Crystal & Space group & Theory & Specific heat at constant volume at 298 K [J/(g K)] \\
\hline
GePtS$_2$Se & #12 & r2SCAN+rVV10 & 0.273 \\
LiSe$_2$Tb & #166 & r2SCAN meta-GGA & 0.296 \\
Ca$_2$MnO$_6$W & #146 & r2SCAN+U & 0.474 \\
HgZnS2 & I-42d & r2SCAN meta-GGA & 0.279 \\
MgAs4 & P41212 & r2SCAN meta-GGA & 0.359 \\
CdI2-type manganese(II) iodide & - & r2SCAN+U+rVV10 & 0.237 \\
Li2GeF6 & P42/mnm & r2SCAN meta-GGA & 0.884 \\
Ba3Co3(TeO6)(PO4)2 & P321 & r2SCAN+U & 0.420 \\
CdLi$_2$O$_4$Si & #62 & r2SCAN meta-GGA & 0.632 \\
GaNbO$_4$ (gallium niobate) & #12 & r2SCAN meta-GGA & 0.490 \\
AsIn$_3$P$_2$ & #9 & r2SCAN+rVV10 & 0.285 \\
half-Heusler BiLaPd & - & r2SCAN+rVV10 & 0.161 \\
rock-salt sodium fluoride & #225 & r2SCAN meta-GGA & 1.06 \\
O$_8$Pd$_3$Sr$_2$ & #12 & r2SCAN meta-GGA & 0.397 \\
C$_6$H$_{15}$BrN$_3$NaO$_3$ & #159 & r2SCAN+rVV10 & 0.968 \\
Ca$_{11}$Fe$_2$N$_{10}$ & #8 & r2SCAN meta-GGA & 0.675 \\
Li$_2$C$_2$N$_8$·2H$_2$O & #2 & r2SCAN+rVV10 & 1.11 \\
Cd5TeSe4 & P3m1 & r2SCAN+rVV10 & 0.240 \\
BaGa2GeSe6 & P1 & r2SCAN+rVV10 & 0.287 \\
AgBi$_4$F$_{13}$ & #82 & r2SCAN meta-GGA & 0.340 \\
C$_6$H$_8$CdN$_{10}$O$_2$ & #43 & r2SCAN+rVV10 & 0.779 \\
KP$_2$S$_6$Sm & #4 & r2SCAN meta-GGA & 0.484 \\
Ag$_2$Cr$_2$MgO$_8$ & #38 & r2SCAN meta-GGA & 0.518 \\
Ca$_3$NP & #62 & r2SCAN meta-GGA & 0.671 \\
In$_4$MnS$_8$Zn & #8 & r2SCAN+rVV10 & 0.381 \\
cristobalite-like germanium diselenide & #122 & r2SCAN+rVV10 & 0.304 \\
Al$_2$Mg$_2$S$_2$Se$_3$ & #164 & r2SCAN+rVV10 & 0.496 \\
NaSr3Be3(BO3)3F4 & R3m & r2SCAN meta-GGA & 0.670 \\
MgIrF6 & R-3 & r2SCAN meta-GGA & 0.493 \\
layered LiO$_2$Rh & - & r2SCAN meta-GGA & 0.541 \\
Na$_3$Mn(CO$_3$)(PO$_4$) (sodium manganese carbonophosphate) & #11 & r2SCAN+U & 0.817 \\
ordered Sr$_{0.5}$Ca$_{0.5}$Se & #166 & r2SCAN+rVV10 & 0.336 \\